First-principles data

- Pb2W6GeP3 (Cmm2, No. 35): PET-OMAD-S (machine-learned potential) bulk modulus K 133 GPa
- FeBiB2O6 (R-3, No. 148): DFT-PBEsol (remark: not the ground state) bulk modulus K 152 GPa
- V2AlC MAX phase (P63/mmc), +4.5% uniaxial strain along [1-100]: PET-MAD-S 1.6 (machine-learned potential) mean atomic volume 12 Å³/atom
- GeSb2S4 (R-3m), -1% biaxial strain in the (0001) plane: r2SCAN+rVV10 strain energy 1.749 meV/atom, average in-plane stress (tensile positive) -1.231 GPa
- Ag3W (Pmmm, No. 47): DFT-PBEsol bulk modulus K 163 GPa
- ZrTiY (P3m1, No. 156): DFT-r2SCAN (remark: without LO-TO splitting) highest optical phonon frequency at Γ 208 cm^-1
- In6PSb5 (Pmm2, No. 25): DFT (LDA) (remark: doubtful: it includes the strain energy of another functional's geometry) formation enthalpy -0.1 eV per atom
- Sn2GeSiO8 (C2/m, No. 12): mBJ directionally averaged hole effective mass (harmonic mean) 1.661 m_0
- Mn2FeB2 (Cmmm): DFT-PBEsol (remark: without LO-TO splitting) highest optical phonon frequency at Γ 838 cm^-1
- SnS2 (I4/mcm, No. 140): DFT-r2SCAN formation enthalpy -0.2 eV per atom [experimental value: SnS2 (trigonal, P-3m1): formation enthalpy -168 kJ/mol]
- AlCuPtAg (Pmmm, No. 47): EAM (force field) (remark: doubtful: the cell and its end members may not have kept one structure) mixing energy relative to Pt2CuAl and Ag2CuAl in the P4/mmm structure 122.7 meV/atom
- GaFe2B2 (P2/m, No. 10): TPSS DOS within ~0.4 eV of EF 0.363 states/eV per atom, spin polarization ratio near the Fermi energy -5.08 %, maximum atom-resolved spin moment 1.419 μB
- PbCs2F2Cl2 (I4/mmm, No. 139): DFT-PBEsol Debye temperature from elastic constants 163.8 K
- YGe3 (Cmcm), +0.8% biaxial strain in the (010) plane: MACE-MPA-0 (machine-learned potential) mean atomic volume 21 Å³/atom
- NbRuNiCu (Pmmm): DFT-PBEsol (remark: without LO-TO splitting) highest optical phonon frequency at Γ 259 cm^-1
- InBa3N3 (P6_3/m, No. 176): PET-OMat-S+D3(BJ) (machine-learned potential) formation enthalpy -0.5 eV per atom
- In4ZnN4S (R3m, No. 160), (0001) biaxial strain, ε = +1%: r2SCAN+SOC strain energy 2.549 meV/atom, average in-plane stress (tensile positive) 2.489 GPa
- Ga2S2Se (Cc, No. 9), -3% (001) biaxial strain, out-of-plane dimension fixed: mTASK theoretical bandgap 3.4 eV
- NiB4 (R-3m, No. 166), (0001) biaxial strain, ε = -2%: DFT-r2SCAN (remark: without LO-TO splitting) highest optical phonon frequency at Γ 978 cm^-1
- PNO (Cc, No. 9): N12 theoretical bandgap 5.2 eV
- Rh2Re (Cmcm, No. 63), (010) biaxial strain, ε = -1%: DFT-r2SCAN lowest optical phonon frequency at Γ (imaginary shown as negative) 100.2 cm^-1
- Al2AsSb (Pmm2, No. 25): DFT (LDA) directionally averaged hole effective mass (harmonic mean) 0.291 m_0
- Ga2AlBN4 (R3m): DFT-PBEsol mean atomic volume 10 Å³/atom
- Sr2CN2F2 (P-3m1): B1WC mean atomic volume 16 Å³/atom